Simulation summary

[PBEsol on HSE06+D3(BJ) geometries] amorphous SiO2 on monolayer MoS2, S vacancy with added 2 F (charge 0; 0.8 Å into the monolayer MoS2 from the interface; nearest its centre are F at 1.6 Å, S at 2.2 Å and S at 2.3 Å) in a stack (remark: atoms' shifts narrowly missed their lab check; one small model of the interface): initial-state S 2p binding-energy shift caused by the defect (one atom 2.2 Å from the defect's centre) = 0.13 eV, initial-state S 2p binding-energy shift caused by the defect (one atom 2.3 Å from the defect's centre) = 0.13 eV, initial-state Mo 3d binding-energy shift caused by the defect (one atom 2.7 Å from the defect's centre) = 0.45 eV, initial-state Mo 3d binding-energy shift caused by the defect (one atom 2.9 Å from the defect's centre) = 0.40 eV, initial-state Mo 3d binding-energy shift caused by the defect (one atom 3.3 Å from the defect's centre) = 0.09 eV, initial-state O 1s binding-energy shift caused by the defect (one atom 3.3 Å from the defect's centre) = -0.24 eV